Computed values

Mg3Cr2Al18 [Fd-3m], (110) surface, ending in half a plane of MgCr over 2 Al by r2SCAN -> work function 4.1 eV
rhombohedral Co12YB6 (11-20) [No. 166], terminated by 3 Co over 2 Co by r2SCAN -> work function 4.5 eV
tetragonal ScNdSb (103) [No. 139], terminated by a half-occupied layer of Sc over Sb by r2SCAN+rVV10 -> work function 3.6 eV
LiCu2Si [Fm-3m], (100) surface, ending in half a plane of Cu over LiSi by r2SCAN -> work function 4.1 eV
triclinic CuAg2AsO4 (112) [No. 1], terminated by a half-occupied layer of O over Ag2As by r2SCAN -> work function 5.2 eV
hcp Cd (10-11) [No. 194], terminated by Cd over Cd by r2SCAN -> work function 3.9 eV; vs experiment: Cd (P63/mmc): work function 4.1 eV (average value)
monoclinic Ga4Au2Ca3 (100) [No. 12], terminated by Ca over Au by r2SCAN -> work function 2.3 eV
hexagonal Ga3Sc5 (0001) [No. 193], terminated by a half-occupied layer of Sc over Sc3Ga3 by r2SCAN -> work function 3.2 eV
rhombohedral Fe3V2Ge2 (01-12) [No. 160], terminated by 2 V over 2 Fe by r2SCAN -> work function 3.8 eV
trigonal Ru2MgO6 (10-11) [No. 150], terminated by RuO3 over 3 O by r2SCAN -> work function 6.3 eV
GaNb2C MAX phase (10-10), terminated by a half-occupied layer of C over Nb2Ga by r2SCAN -> work function 4.5 eV
tetragonal ZnRh5Sc2B2 (110) [No. 127], terminated by 2 Zn over ScRh2 by r2SCAN -> work function 4.0 eV